Simulation summary

Ba2SrS3(0 1 0) (Immm) (thickness t = 9.3 Å) was studied in DFT-PBEsol, where its theoretical band-gap energy equals 2.1 eV. Within r²SCAN+SOC, the (110) surface of SrMg4 (I4/m) (15.2 Å film) (remark: doubtful: it includes the strain energy of another functional's geometry) is found to have an E_surf of 0.7 J/m2. Fe2Pd5 (C2/c) was studied in PET-OMat-S (machine-learned potential), where its formation energy from the elements equals -0.1 eV per atom. Within DFT (r2SCAN), Au2Sb(11-20) (P63/mmc) (thickness t = 4.2 Å) is found to have a mean distance to the closest neighbouring atom of 2.650 Å, a slab thickness between the outermost nuclei of 2.844 Å and a minimum atomic pair distance r_min of 2.619 Å.